Computed values

Sc3AsSe2 (C2/m) | DFT (r2SCAN) | reflectance at a wavelength of 450 nm: 26 % | reflectance at a wavelength of 550 nm: 18 % | reflectance at a wavelength of 633 nm: 14 % | reflectance at a wavelength of 650 nm: 14 %